Simulation summary

Ag3CaSr2 in P-3m1, No. 164, (10-10)-oriented surface, 9.3 Å film
functional: PBEsol
electronic DOS in a window of about ±0.2 eV centered on the Fermi energy: 0.732 states/eV per atom

Ca4Sb2N in I4/mmm, No. 139, (100)-oriented surface, 11.8 Å film
functional: PBEsol
electronic DOS in a window of about ±0.2 eV centered on the Fermi energy: 0.554 states/eV per atom

Rb2TcBr2I4 in C2/m, (001) surface, 18.9 Å film
functional: TASK
electronic DOS in a window of about ±0.2 eV centered on the Fermi energy: 1.437 states/eV per atom

MnP-type iridium monosilicide, (010)-oriented surface, 6.5 Å film
functional: r2SCAN+SOC
electronic DOS in a window of about ±0.2 eV centered on the Fermi energy: 0.451 states/eV per atom